Simulation summary

gaseous Mg(SiH3)2⁺, doublet, cation of: bis(silyl)magnesium by ωB97X-D3(BJ) => net atomic charge of magnesium in the Hirshfeld scheme 0.60 e, Hirshfeld charge on each silyl ligand 0.20 e, spin population (Hirshfeld) of the magnesium atom 0.11, Hirshfeld spin population on each silyl ligand 0.44
gaseous Mg(NHMe)2⁻, doublet, anion of: bis(methylamido)magnesium by ωB97X-D3(BJ) => net atomic charge of magnesium in the Hirshfeld scheme -0.01 e, Hirshfeld charge on each methylamido ligand -0.50 e, spin population (Hirshfeld) of the magnesium atom 0.88, Hirshfeld spin population on each methylamido ligand 0.06